Compound, Symmetry, Case, Method, Calculated energy band gap [eV], experiment
Ag2Pb, "P6/mmm, No. 191", -, PW91, 0.0, -
BaF2, "Pnma, No. 62", using the PbF2 cell parameters, GGA-PBE, 7.2, unstrained BaF2 (Fm-3m): band gap = 10.6 eV
KLaHf2O6, Amm2, -, PBE+U, 3.5, -
GaAl2As3, "I-4m2, No. 119", -, HSE06@PBE, 2.0, -